Calculated properties

When gaseous Mg(iPr)2⁺ (doublet, cation of: diisopropylmagnesium) is calculated with ωB97X-D3(BJ), the zero-point energy is 4.985 eV.
We ran ωB97X-D3(BJ) on gaseous Co(OAc)3⁻ (quartet, anion of: tris(acetato)cobalt) and found that its zero-point energy is 4.174 eV.
We ran ωB97X-D3(BJ) on gaseous Te(OH)(OtBu) (name: (tert-butoxo)(hydroxo)tellurium) and found that its zero-point energy is 3.817 eV.
We ran ωB97X-D3(BJ) on gaseous SeH(NHtBu)⁺ (doublet, cation of: (tert-butylamido)hydridoselenium) (remark: the ion is at best metastable) and found that its zero-point energy is 4.007 eV.
We ran ωB97X-D3(BJ) on gaseous La(vinyl)3 (name: trivinyllanthanum) and found that its zero-point energy is 3.288 eV.